Compound & Case & Theory & Remark & Result \\
\hline
B in-diffusion at hexagonal MoSi2(10-11) with Si termination & 1.4 B atoms/nm², from its most stable site on the surface to that up to 2.15 Å deep & rev-vdW-DF2 + harmonic transition-state theory & not checked against measurements & log10 of the rate constant in s⁻¹ (200 °C) 0.7; log10 of the rate constant in s⁻¹ (300 °C) 2.8; log10 of the rate constant in s⁻¹ (400 °C) 4.4 \\
inward N diffusion at Rh(100) & the most weakly bound atom of an adsorbed layer of 10.4 N atoms/nm² (6 per cell), with the others left on the surface, from its most stable site up to 2.15 Å deep to that 2.15 to 4.3 Å deep & rev-vdW-DF2 + harmonic transition-state theory & not checked against measurements; a whole plane shifted sideways, so it may depend on the slab's size; metastable, as a structure with one of the layer's atoms under the surface lies lower & log10 of the rate constant in s⁻¹ (200 °C) 4.5; log10 of the rate constant in s⁻¹ (300 °C) 6.0; log10 of the rate constant in s⁻¹ (400 °C) 7.0 \\
outward F diffusion at Al-terminated θ-CuAl2(001) & 1.4 F atoms/nm², from its most stable site up to 2.15 Å deep to that on the surface & BEEF-vdW + harmonic transition-state theory on rescaled rev-vdW-DF2 geometries and vibrations & not checked against measurements & log10 of the rate constant in s⁻¹ (200 °C) 6.5; log10 of the rate constant in s⁻¹ (300 °C) 7.7; log10 of the rate constant in s⁻¹ (400 °C) 8.5 \\
vitreous Na2Si2O5 & reaction Na-O + H2 → Na-H + H-O of one molecule with one Na-O bond, at one 2.41 Å bond picked for a low transition state, with the attacked Na bonded to 4 O, and the leaving O to 1 Si and 4 Na at angles of 76°, 89°, 112° and 137° to the bond & transition-state theory on r2SCAN+rVV10 & not checked against measurements; a learned potential made the glass; other bonds change too; the search is unsure in glasses with a metal; includes the molecule's move from another atom, where it may react more easily; no tunnelling or back reaction & log10 of the rate constant in s⁻¹ (once the molecule is beside the bond, 400 °C) 2.7; log10 of the rate constant in s⁻¹ (once the molecule is beside the bond, 900 °C) 6.9 \\
inward O diffusion at Ru(10-10) & the most weakly bound atom of an adsorbed layer of 10.1 O atoms/nm² (7 per cell), with the others left on the surface, from its most stable site up to 2.15 Å deep to that 2.15 to 4.3 Å deep & RPBE + harmonic transition-state theory on rescaled rev-vdW-DF2 geometries and vibrations & not checked against measurements; the saddle leads to a state with another adatom moved & log10 of the rate constant in s⁻¹ (200 °C) -7.7; log10 of the rate constant in s⁻¹ (300 °C) -4.0; log10 of the rate constant in s⁻¹ (400 °C) -1.5 \\
C diffusing outward at the Mo(100) surface & 1.3 C atoms/nm², from its most stable site up to 2.15 Å deep to that on the surface & r2SCAN+rVV10 + harmonic transition-state theory on rescaled rev-vdW-DF2 geometries and vibrations & the same calculation in rev-vdW-DF2 missed its lab check & log10 of the rate constant in s⁻¹ (200 °C) -10.6; log10 of the rate constant in s⁻¹ (300 °C) -6.5; log10 of the rate constant in s⁻¹ (400 °C) -3.5 \\
migration of the N atom deeper into Al3Ti at its Al-terminated (110) surface & 1.4 N atoms/nm², from its most stable site up to 2.15 Å deep to that 2.15 to 5 Å deep & BEEF-vdW + harmonic transition-state theory on rescaled rev-vdW-DF2 geometries and vibrations & not checked against measurements & log10 of the rate constant in s⁻¹ (200 °C) -3.3; log10 of the rate constant in s⁻¹ (300 °C) -0.5; log10 of the rate constant in s⁻¹ (400 °C) 1.5 \\
migration of the O atom deeper into ZrSi2 at its Si-terminated (021) surface & axes c < a < b, 1.6 O atoms/nm², from its most stable site on the surface to that up to 2.58 Å deep & BEEF-vdW + harmonic transition-state theory on rescaled rev-vdW-DF2 geometries and vibrations & not checked against measurements; a lower route may have been missed & log10 of the rate constant in s⁻¹ (200 °C) -17.0; log10 of the rate constant in s⁻¹ (300 °C) -11.7; log10 of the rate constant in s⁻¹ (400 °C) -8.1 \\
inward B diffusion at Cu(110) & 1.8 B atoms/nm², from its most stable site up to 2.15 Å deep to that 2.15 to 4.3 Å deep & BEEF-vdW + harmonic transition-state theory on rescaled rev-vdW-DF2 geometries and vibrations & not checked against measurements; a host atom moved far off its site & log10 of the rate constant in s⁻¹ (200 °C) 4.0; log10 of the rate constant in s⁻¹ (300 °C) 5.5; log10 of the rate constant in s⁻¹ (400 °C) 6.6 \\
outward diffusion of N at the Si/Ti-terminated TiSi(210) surface & axes b < c < a, the most weakly bound atom of an adsorbed layer of 5.1 N atoms/nm² (5 per cell), with the others left on the surface, from its most stable site 2.15 to 4.3 Å deep to that up to 2.15 Å deep & BEEF-vdW + harmonic transition-state theory on rescaled rev-vdW-DF2 geometries and vibrations & not checked against measurements & log10 of the rate constant in s⁻¹ (200 °C) 1.6; log10 of the rate constant in s⁻¹ (300 °C) 3.6; log10 of the rate constant in s⁻¹ (400 °C) 4.9 \\
inward diffusion of F at the Si-terminated C49-TiSi2(021) surface & axes a < c < b, 1.2 F atoms/nm², from its most stable site on the surface to that up to 2.37 Å deep & RPBE + harmonic transition-state theory on rescaled rev-vdW-DF2 geometries and vibrations & not checked against measurements; the real surface would probably be partly covered by its own adatoms & log10 of the rate constant in s⁻¹ (200 °C) -22.8; log10 of the rate constant in s⁻¹ (300 °C) -16.7; log10 of the rate constant in s⁻¹ (400 °C) -12.3 \\
inward diffusion of O at the Pt(111) surface & the most weakly bound atom of an adsorbed layer of 4.2 O atoms/nm² (2 per cell), with the others left on the surface, from its most stable site on the surface to that up to 2.15 Å deep & BEEF-vdW + harmonic transition-state theory on rescaled rev-vdW-DF2 geometries and vibrations & not checked against measurements & log10 of the rate constant in s⁻¹ (200 °C) -1.4; log10 of the rate constant in s⁻¹ (300 °C) 1.1; log10 of the rate constant in s⁻¹ (400 °C) 2.8 \\